Task: estimate the LAK on r²SCAN geometries result for an O atom (bonded to 3 Ga; 3.70 Å from the defect) at an O vacancy holding one H (charge -1; as H on metal; the missing O was bonded to 3 Ga; nearest metals Ga at 1.7 Å, Ga at 1.9 Å, Ga at 2.1 Å, Ga at 3.1 Å and Ga at 3.3 Å) in amorphous Ga₂O₃ (remark: such values missed their lab check; a learned potential made the glass; metals trap two of the electrons; includes a lasting rearrangement of the glass).
Answer: ¹⁷O C_Q 6.24 MHz

Q: What does DFT-r2SCAN give for an O atom (bonded to 4 In; 2.85 Å from the defect) at an O vacancy holding one H (charge -1; as H on metal; the missing O was bonded to 2 In, 1 Ga and 1 Zn; nearest metals Zn at 1.9 Å, In at 2.3 Å, In at 2.3 Å, Ga at 2.5 Å and In at 3.4 Å) in amorphous multicomponent oxide with In, Ga and Zn cations in a mole ratio of 1:2:1 (remark: such values missed their lab check; a learned potential made the glass; it may ionize in a larger cell; metals trap two of the electrons, and in HSE06 such forms are almost never as stable as charge +1)?
A: The ¹⁷O C_Q is -1.32 MHz and the asymmetry parameter η of the electric field gradient tensor is 0.53.

Q: What does HSE06 on r²SCAN geometries give for an O atom (bonded to 3 Ga; 2.88 Å from the defect) at interstitial H (charge +1; as a hydroxyl; nearest metals Ga at 2.4 Å, Ga at 2.4 Å, Ga at 2.8 Å, Zn at 2.9 Å and Ga at 3.0 Å) in amorphous In-Ga-Zn oxide (In:Ga:Zn = 1:4:1) (remark: such values missed their lab check; a learned potential made the glass)?
A: The ¹⁷O C_Q is 5.97 MHz.

Task: estimate the DFT-r2SCAN result for an O atom (bonded to 3 Ga; 2.68 Å from the defect) at an O vacancy (charge 0; the missing O was bonded to 3 Ga; nearest metals Ga at 1.3 Å, Ga at 1.4 Å, Ga at 3.0 Å, Ga at 3.2 Å and Ga at 3.5 Å) in a-Ga-Zn-O (cation ratio Ga:Zn = 5:1) (remark: such values missed their lab check; a learned potential made the glass; includes a lasting rearrangement of the glass).
Answer: ¹⁷O C_Q 6.11 MHz and asymmetry parameter η of the electric field gradient tensor 0.31